crystal	space group	theory	result
Y6InSe3	#11	r2SCAN+rVV10	total magnetic moment per atom 0.00 Bohr magnetons per atom
GdNi4B	P6/mmm	r2SCAN meta-GGA	avg. Bader charge (Gd) 1.53 e; avg. Bader charge (Ni) -0.30 e; avg. Bader charge (B) -0.33 e
ScRhSn2	Cmcm	r2SCAN meta-GGA	ε_2^inter(3 eV) 17; ε_2^inter(5 eV) 11
SrCaMg2F8	#82	r2SCAN meta-GGA	Ca quadrupolar coupling constant C_Q (absolute value) 0.378 MHz; frequency of the uppermost Ca NQR line 0.081 MHz
CsCl-type LaHg	Pm-3m	r2SCAN meta-GGA	total magnetic moment per atom 0.19 Bohr magnetons per atom
MgFe(CO3)2	#2	r2SCAN+U	elastic stiffness constant C11 267 GPa; elastic stiffness constant C12 87.7 GPa; elastic stiffness constant C13 71.4 GPa; elastic stiffness constant C22 250 GPa; elastic stiffness constant C23 72.5 GPa; elastic stiffness constant C33 151 GPa
KAcTe2	#166	r2SCAN+rVV10	ab-plane effective electron mass 0.45 m0; electron effective mass along [001] 0.60 m0
Ba8SbAs3Br4	#166	r2SCAN+rVV10	As quadrupolar coupling constant C_Q (absolute value) 24.6 MHz; frequency of the uppermost As NQR line 12.5 MHz
La3Ni2Al3	#63	r2SCAN meta-GGA	electric field gradient V_zz at Ni 3.19 ×10²¹ V/m²; η_Q(Ni) 0.04; Ni quadrupolar coupling constant C_Q (absolute value) 12.5 MHz; frequency of the uppermost Ni NQR line 6.26 MHz
NaTlGaBr3	#11	r2SCAN+rVV10	ΔE_hull 81 meV atom⁻¹; cohesive energy E_c 2.90 eV atom⁻¹; volumetric mass density 4.89 g/cm³; formation energy E_f calculated with spin–orbit coupling (SOC) -1.040 eV atom⁻¹
LaPdSi2	#63	r2SCAN meta-GGA	L* value 76; CIE 1976 a* coordinate 1; color parameter b* 4; chroma in the CIE L*a*b* colour space 5
ZrCrB4	#65	r2SCAN meta-GGA	total magnetic moment per atom 0.00 Bohr magnetons per atom
KYCrCl6	#15	r2SCAN+U+rVV10	hole effective mass at 16 degrees from the crystallographic a direction 45 m0
Ba3(BH4)3(BO3)	Cmc21	r2SCAN shifted to the HSE06 gap	E_onset (direct absorption, α = 1/μm) 6.42 eV; theoretical absorption onset relative to the band gap 1.01 eV; E_onset (direct absorption, α = 10/μm) 7.41 eV; absorption coefficient at 589 nm from direct transitions 0.00 per μm; ideal PCE at 0.5 μm absorber thickness (direct transitions only) 0.0 %
LaPtGe	#187	r2SCAN meta-GGA	avg. Bader vol. (La) 21.5 Å³; avg. Bader vol. (Pt) 26.6 Å³; avg. Bader vol. (Ge) 20.8 Å³
Cs2RbSb2Br9	P-3m1	r2SCAN+rVV10	avg. Bader vol. (Cs) 39.4 Å³; avg. Bader vol. (Rb) 32.9 Å³; avg. Bader vol. (Sb) 19.9 Å³; avg. Bader vol. (Br) 39.6 Å³
SrZrIr2Al	I-4m2	r2SCAN meta-GGA	electronic DOS at the Fermi energy 0.48 per eV per atom
Mg2AgAuGa	#11	r2SCAN meta-GGA	enthalpy of formation -0.31 eV atom⁻¹
K2Cu2PdCl6	C2/m	r2SCAN+rVV10	K 3p orbital occupancy per atom 6.0; occupied K 3p band center relative to the valence band maximum -13.29 eV; Cu 3d orbital occupancy per atom 9.7; occupied Cu 3d band center relative to the valence band maximum -1.00 eV; Pd 4d orbital occupancy per atom 8.9; occupied Pd 4d band center relative to the valence band maximum -2.62 eV
Cs2BaInBi2	#26	r2SCAN+rVV10	Cs 5p orbital occupancy per atom 5.9; band center ε_5p − E_F of occupied Cs states -10.84 eV; Ba 5p orbital occupancy per atom 6.0; band center ε_5p − E_F of occupied Ba states -14.55 eV; In 5s orbital occupancy per atom 1.5; band center ε_5s − E_F of occupied In states -5.22 eV
NpAuGa	#194	r2SCAN meta-GGA	ω_p 3.42 eV; rms Fermi velocity ⟨v_F²⟩^(1/2) 3.68 ×10⁵ m/s; product of electrical resistivity ρ and carrier mean free path λ 16.5 ×10⁻¹⁶ Ω m²; ω_p,min 2.48 eV; ħω_p (max) 4.76 eV; resistivity × MFP along the best axis 8.97 ×10⁻¹⁶ Ω m²
BeGeP2	#122	GW (G0W0 from r2SCAN)	theoretical E_g^dir 2.10 eV; quasiparticle renormalization factor Z at the VBM 0.78; QP weight at the CBM 0.80; theoretical band gap including spin-orbit coupling 1.78 eV; theoretical E_g^dir (with SOC) 2.08 eV
Li6Ti2O7	#2	r2SCAN meta-GGA	CBM effective mass 3.00 m0
La3RhIn2Al3	#189	r2SCAN meta-GGA	ω_p 2.47 eV; rms Fermi velocity ⟨v_F²⟩^(1/2) 3.08 ×10⁵ m/s; product of electrical resistivity ρ and carrier mean free path λ 27.9 ×10⁻¹⁶ Ω m²; ω_p,min 1.82 eV; ħω_p (max) 2.74 eV; resistivity × MFP along the best axis 22.5 ×10⁻¹⁶ Ω m²